Calculated properties

crystal  space group  system  theory  remark  result
HfRhGe  P-62m  (10-10) surface, 17.0 Å film  HSE06  -  N(E) within ~0.2 eV of EF 0.434 states/eV per atom
magnesium hafnium nitride MgHf3N  Cmcm  -  HSE12s  -  N(E) within ~0.2 eV of EF 0.469 states/eV per atom
Zr-Mo-Rh compound Zr5MoRh4  P4/mmm  -  HSE12s  -  N(E) within ~0.2 eV of EF 0.643 states/eV per atom
TiTaFeCo  F-43m  -  LDA  -  N(E) within ~0.2 eV of EF 1.183 states/eV per atom; mean Fermi velocity ⟨vF⟩ 2.764 10⁵ m/s; spin polarisation near the Fermi level 9.81 %; largest local spin magnetic moment μ_spin 0.791 Bohr magnetons
Ti4Pt5Zn  P4/mmm  (101) surface, 11.1 Å film  HSE06  -  N(E) within ~0.2 eV of EF 0.437 states/eV per atom
Sr-Mg-Zn compound SrMgZn  P4/nmm  (100)-oriented surface, 9.0 Å film  PBEsol  doubtful  N(E) within ~0.2 eV of EF 0.740 states/eV per atom
Y-Fe-Ga compound Y3Fe4Ga4  I-43m  (001)-oriented surface, 7.3 Å film  r2SCAN  -  N(E) within ~0.2 eV of EF 0.703 states/eV per atom; spin polarisation near the Fermi level -7.08 %; largest local spin magnetic moment μ_spin 2.460 Bohr magnetons
Pd-In compound PdIn2  Fm-3m  (111)-oriented surface, 11.0 Å film  LDA  doubtful  N(E) within ~0.2 eV of EF 0.604 states/eV per atom
mercury niobium fluoride Hg2NbF6  P-31m  (10-10)-oriented surface, 8.7 Å film  HSE06  -  N(E) within ~0.2 eV of EF 0.116 states/eV per atom
ytterbium platinum germanide YbPtGe  Pnma  (001)-oriented surface, 3.7 Å film  r2SCAN  doubtful  N(E) within ~0.2 eV of EF 3.184 states/eV per atom
ThAu2In  -  (110) film, about 12 Å thick, with Ag for the outermost Au  BEEF-vdW  -  N(E) within ~0.2 eV of EF 0.546 states/eV per atom
Na-Mg-Sn compound Na6MgSn2  C2/m  -  PBEsol  -  N(E) within ~0.2 eV of EF 0.122 states/eV per atom; G_VRH 8.87 GPa; modulus of elasticity (Hill average) 22.38 GPa; ν (Hill average) 0.262; longitudinal sound velocity vl (polycrystalline) 3.298 km/s; polycrystalline transverse sound velocity 1.874 km/s
scandium titanium oxide ScTiO  P4/nmm  -  LDA  -  N(E) within ~0.2 eV of EF 0.777 states/eV per atom
MgAgZn2  I-4m2  (100) surface, 4.1 Å film  HISS  doubtful  N(E) within ~0.2 eV of EF 0.269 states/eV per atom
Y-Sc-Ag compound Y3ScAg2  P4/mmm  (110)-oriented surface, 10.1 Å film  HSE06  -  N(E) within ~0.2 eV of EF 0.746 states/eV per atom
Ni-Cu compound Ni3Cu  P4/mmm  -  r2SCAN+rVV10  -  N(E) within ~0.2 eV of EF 0.946 states/eV per atom; mean Fermi velocity ⟨vF⟩ 3.078 10⁵ m/s; spin polarisation near the Fermi level -67.12 %; largest local spin magnetic moment μ_spin 0.777 Bohr magnetons
Ti-Pt compound Ti2Pt  I4/mmm  (100)-oriented surface, 9.4 Å film  PBEsol  -  N(E) within ~0.2 eV of EF 0.905 states/eV per atom
CS2V2  P-3m1  freestanding sheet, 3 layers  r2SCAN  -  N(E) within ~0.2 eV of EF 0.327 states/eV per atom
ordered TiS0.5Te1.5  Pm  -  r2SCAN+rVV10  -  N(E) within ~0.2 eV of EF 0.326 states/eV per atom
La4YCu5  P4/mmm  (110) surface, 10.0 Å film  r2SCAN  -  N(E) within ~0.2 eV of EF 0.919 states/eV per atom
RuPd5GeSi2  Amm2  (110) surface, 5.2 Å film  r2SCAN  -  N(E) within ~0.2 eV of EF 0.444 states/eV per atom
La-Au-Sn compound La3Au4Sn2  C2/m  -  HSE03  -  N(E) within ~0.2 eV of EF 0.276 states/eV per atom
C2GaSTi4(11-20)  P-6m2  4.7 Å film  r2SCAN+D3(BJ)-ATM  -  N(E) within ~0.2 eV of EF 0.626 states/eV per atom
Ru-Cu-Zn compound RuCuZn2  -  film, in (110) orientation,, about 8 Å thick  HSE06  -  N(E) within ~0.2 eV of EF 0.238 states/eV per atom